Computed values

DFT-r2SCAN run on Ta3B4 (Immm, orthorhombic), (1 4 1)-oriented surface finished: WF = 3.95 eV